Computed values

BaSF (C2/m); GLLB-SC; mean electron mass 2.11 m_e
KCdPS4 (I-4); DFT (r2SCAN); energy of formation -0.7 eV/atom
Fe2Mn5 (Immm); MACE-MPA-0 (machine-learned potential); lowest optical phonon at the zone centre (negative if imaginary) 62.13 cm⁻¹
Ag2CdSiSTe3 (Cm); MS-PBEl (remark: doubtful); hole mass (harmonic mean over directions) 0.515 m_e
PuIn3 (Pm-3m); PBEsol+SOC (remark: not the ground state); density of states within about 0.2 eV of the Fermi level 1.881 states/eV per atom; largest spin moment on one atom 4.780 μB; largest orbital moment on one atom, in size 2.660 μB
xenon (P63/mmc), ε_biax = -3.6% in the (0001) plane; rVV10; theoretical band gap 5.7 eV; vs experiment: unstrained Xe (solid): band gap = 9.3 eV (at normal density)
rubidium hexafluorotantalate (R-3m); DFT-PBEsol (remark: doubtful); mean electron mass 6.19 m_e
CaBiAsO6 (P312); SevenNet-0 (machine-learned potential); bulk modulus 94 GPa
AgLiIn2Te4 (P1); revM06 (remark: doubtful: it includes the strain energy of another functional's geometry); energy relative to the I-4 order 41.27 meV/atom
Pd3InSn2 (P63/mmc); PET-OMAD-S (machine-learned potential); volume 20 Å³/atom
YTiNO2 (I212121); AM05; mean electron mass 0.75 m_e
SrMgPd2Zn (I-4m2); hybrid DFT (HSE06); volume 21 Å³/atom